Simulation summary

MnP-type RhGe by DFT-r2SCAN → modulus of rigidity 63.8 GPa, Young modulus 170 GPa, Poisson's ratio σ 0.33, density ρ 9.65 g cm⁻³, K 157 GPa, A^U 2.2; vs experiment: density 9.7 g/cm³ (calculated from X-ray cell)
IrNb₂Ta (Ama2) by DFT-r2SCAN → interband contribution to ε_2 at 3 eV 20, interband contribution to ε_2 at 5 eV 13
RbTl2MoF6 (P21/c) by r2SCAN+U → heat of formation -2.53 eV atom⁻¹
AgMgCa₂ (P4/mmm) by DFT-r2SCAN → abs(C_Q) for Mg 0.323 MHz, highest nuclear quadrupole resonance frequency of magnesium 0.097 MHz, electric field gradient (EFG) V_zz at silver nuclei -2.61 ×10²¹ V/m², EFG asymmetry parameter η at the Ag site 0.00